Computed values

| crystal | space group | case | method | largest lasting moment of a d shell in the paramagnet [μB] | largest instantaneous moment of a d shell [μB] |
|---|---|---|---|---|---|
| AlGaCo₂Ir₂Ti₂ | P-4m2 | neutral point defect Co_Ti (site 1 of 2), 32 atoms per supercell | PBEsol+DMFT | 1.404 | 1.782 |